Computed values

Formula; System; Method; Remark; Result
4H-carborundum; pair made of silicon-site gallium and carbon-site oxygen, 4H polytype, charge 0, spin 1/2, on the hexagonal site of Si and the quasi-cubic site of C, about C1 symmetry, nucleus: C with 4 Si at 1.88 to 1.89 Å, 4.6 Å from the atom with the most spin; HSE06; -; "A_iso(¹³C) 28.6 MHz; axial component b of the carbon-13 hyperfine tensor (A∥ = a + 2b) 1.10 MHz; ∫(ρ↑ − ρ↓) dV over the atom's Voronoi cell 0.014 electrons; integrated s spin density inside the atomic PAW sphere 0.004 electrons; integrated p spin density inside the atomic PAW sphere 0.006 electrons"
O diffusion along the Σ9 (114)[1-10] STGB in fcc Ir; -; GGA-PBEsol; the same calculation in r2SCAN missed its lab check; "relative energy of substitutional O, referenced to the most stable O state there 0.00 eV; relative energy of interstitial O, referenced to the most stable O state there 0.15 eV"